* Hf3Mo2Pd (Cmmm), (010) surface, 20.6 Å film: r2SCAN surface energy σ 2.63 J m-2
* Hf₄PtPd (No. 123): SCAN ΔE_f -0.75 eV/atom